First-principles data

Mo(CO)6 adsorbed on a full inhibitor layer of methanesulfonic acid (bound by MeSO3H + OH* → CH3SO3* + H2O; 3.4 per nm²) on a-SiO₂ slab with 4.1 surface OH per nm² (cell footprint 1.45 nm²) was studied in rev-vdW-DF2//r²SCAN+rVV10 (remark: not checked against measurements; one patch of a glass that a learned potential made; the slab has a lower form), where its adsorption energy for molecular (undissociated) adsorption, negative if favourable equals -0.49 eV.